Simulation summary

We ran HSE on a two-dimensional crystal of GeTiO3 and found that its electron affinity (EA) is 3.61 eV.
When a sheet of BAs [Fmm2] (4 layers) is calculated with DFT-LDA, the VBM depth below vacuum is 4.78 eV.
We ran GGA-PBE on the (001) surface plane of WGeSi [Cmcm, no. 63] (film 11.6 angstroms in thickness) and found that its DOS near E_F (about ±0.2 eV) is 0.625 states/eV per atom.
When Zn substituting for Bi in a sheet of BiOBr (1 in 8) is calculated with GGA-PBEsol, the unit-cell parameter a is 3.856 Å, the thickness t measured between outermost atomic centres is 5.678 Å, the mean distance between the dopant and its 4 nearest neighbours is 2.026 Å and the areal strain based on area per atom is -1.799 %.
When the (001) surface plane of Cr2VTe4 [C2/m, no. 12] (film 12.3 angstroms in thickness) is calculated with GGA-PBE, the DOS near E_F (about ±0.2 eV) is 0.540 states/eV per atom, the near-E_F spin polarization is 81.96 % and the largest atomic spin magnetic moment is 3.493 μB.
When the (11-20) surface plane of Cs2NaBr3 [P-3m1, no. 164] (film 9.5 angstroms in thickness) is calculated with HSE06@PBE, the calculated band gap is 4.97 eV.
We ran PBE+D3(BJ) on ordered In0.5Ga0.5Se [R3m, no. 160] and found that its enthalpy of formation is -0.49 eV/atom.
We ran GLLB-SC on a two-dimensional crystal of epsilon-MoO3 (1 monolayer) and found that its calculated band gap is 3.25 eV. In experiments on MoO3 (Pnma), the band gap is 3.1 eV (n-type).
We ran DFT-LDA on a neutral lithium interstitial (Li_i) in NbW3S8 [Pmm2, no. 25] (cell size N_atoms = 24) and found that its DOS near E_F (about ±0.4 eV) is 0.133 states/eV per atom.
When a neutral vacant boron site (VB) (next to 3 N) in B3N2P [P3m1, no. 156] (24-atom cell, chemical potentials of the pure elements) is calculated with GGA-PBEsol, the formation energy is 2.85 eV.
We ran GGA-PBEsol on the (10-10) surface plane of TaMoN2 [P-3m1, no. 164] (film 10.0 angstroms in thickness) and found that its DOS near E_F (about ±0.2 eV) is 0.422 states/eV per atom.
When TaNbVN3 [P3] is calculated with GGA-PBE, the DOS near E_F (about ±0.4 eV) is 0.208 states/eV per atom.
We ran HSEsol on a neutral boron-on-arsenic antisite (BAs) (site 1 of 3) in AlBAs2 [I212121, no. 24] (cell size N_atoms = 32) and found that its calculated highest occupied to lowest unoccupied eigenvalue gap is 0.000 eV.
When a two-dimensional crystal of ordered W0.5Mo0.5Se2 is calculated with WC, the VBM depth below vacuum is 5.47 eV.
We ran GGA-PBEsol on the (101) surface plane of CuO [P42/mmc, no. 131] (film 7.6 angstroms in thickness) and found that its work function is 5.43 eV. Experimentally, CuO (tenorite, C2/c) has a work function of 5.3 eV.
When YBaCuFeO5 [P4mm, no. 99] is calculated with r²SCAN, the largest atomic spin magnetic moment is 3.909 μB.
We ran DFT-LDA on a neutral vacant hafnium site (VHf) (14-fold site) in Hf2Mn [Fd-3m, no. 227] (24-atom simulation cell, Hf-rich chemical potentials) (remark: doubtful: it includes the strain energy of another functional's geometry) and found that its formation energy is 3.87 eV.
We ran PBE0@PBE on the (010) surface plane of monoclinic HfO2 (film 10.4 angstroms in thickness) and found that its electron affinity (EA) is 1.23 eV. Measurements on HfO2 (phase not stated) find an electron affinity of 2.7 eV.
We ran GGA-PBEsol on the (110) surface plane of sphalerite ZnSe (film 8.0 angstroms in thickness) and found that its calculated band gap is 1.90 eV. As measured, bulk ZnSe (F-43m) has a band gap of 2.69 eV.
When the (010) surface plane of CuTe2Br [P21/c, no. 14] (film 7.2 angstroms in thickness) is calculated with GGA-PBE, the γ_surf is 0.23 J/m^2.
We ran DFT-LDA on the (001) surface plane of Sc2InN3 [Immm, no. 71] (film 9.6 angstroms in thickness) (remark: doubtful: it includes the strain energy of another functional's geometry) and found that its γ_surf is 2.91 J/m^2.
When a (100)-oriented film of ordered Ta0.5Nb0.5 (t_film ≈ 10 Å, surface ∥ parent {100}_cubic, outermost Nb → Ti) is calculated with PBE+rVV10L, the work function is 3.62 eV.
We ran MACE-MPA-0 (machine-learned potential) on a palladium dopant on a rhodium site (PdRh) in CaRh2 [Fd-3m, no. 227] (1 of 16 replaced) and found that its substitutional energy is -0.39 eV.
We ran SCAN on the (11-20) surface of ScAlO3 [R3c] (10.1 Å film) and found that its electron affinity (EA) is 2.55 eV.
We ran GGA-PBE on Al2In4As5P [P1] and found that its bulk modulus B is 56 GPa.
When the (11-20) surface plane of LiBSe2 [P3m1, no. 156] (film 5.3 angstroms in thickness) is calculated with PET-MAD-S 1.6 (machine-learned potential), the γ_surf is -0.09 J/m^2.
When a (100)-oriented film of NiSi (ca. 8 Å thick, outermost silicon exchanged for germanium) is calculated with GGA-PBE, the calculated band gap is 0.00 eV.
We ran GGA-PBEsol on HfSi2N4 [Pm] and found that its cell volume per atom is 12.2 Å³ per atom.
When TaNbC2 [P4/mmm] is calculated with optB88-vdW (remark: doubtful: it includes the strain energy of another functional's geometry), the enthalpy of formation is -0.71 eV/atom.
We ran GGA-PBEsol on Sn3ZnO4 [Pmm2, no. 25] and found that its calculated direct band gap is 1.669 eV.
We ran DFT-LDA on a selenium dopant on a nitrogen site (SeN) in w-BN (1 of 18 replaced) and found that its calculated width of the largest electronic gap close to E_F is 4.029 eV and its calculated highest occupied to lowest unoccupied eigenvalue gap is 0.000 eV. Measurements on undoped BN (hexagonal, P63/mmc) find a band gap of 5.95 eV (single crystal, direct, estimated from experiment).
We ran GGA-PBE on RuCuAl [Fmmm, no. 69] and found that its DOS near E_F (about ±0.4 eV) is 0.555 states/eV per atom.